{"compound": "Al₃Pd₂", "space_group": "P3̄m1", "system": "off-stoichiometric, +0.2 at.% Pd", "method": "RPBE + transition-state theory with r2SCAN vibrations", "remark": "the same calculation in r2SCAN missed its lab check on diffusion in compounds; a lower path may exist", "Arrhenius activation energy at 300 °C of the net-transport (not tracer) diffusivity of Pd (along c) [eV]": 3.52, "log10 of the net-transport (not tracer) diffusivity of Pd in cm²/s at 100 °C (along c)": -44.3, "log10 of the net-transport (not tracer) diffusivity of Pd in cm²/s at 300 °C (along c)": -27.8, "log10 of the net-transport (not tracer) diffusivity of Pd in cm²/s at 400 °C (along c)": -23.2}
{"compound": "AlPd", "space_group": "P2₁3", "system": "off-stoichiometric, +0.2 at.% Pd", "method": "r2SCAN + transition-state theory with r2SCAN vibrations", "remark": "this method missed its lab check on diffusion in compounds", "Arrhenius activation energy at 300 °C of the net-transport (not tracer) diffusivity of Pd [eV]": 1.90, "log10 of the net-transport (not tracer) diffusivity of Pd in cm²/s at 100 °C": -30.5, "log10 of the net-transport (not tracer) diffusivity of Pd in cm²/s at 300 °C": -21.5, "log10 of the net-transport (not tracer) diffusivity of Pd in cm²/s at 400 °C": -19.1, "prefactor of the net-transport (not tracer) diffusivity of Pd [cm²/s]": 1e-05, "activation volume of the net-transport (not tracer) diffusivity of Pd [atomic volumes]": 0.85}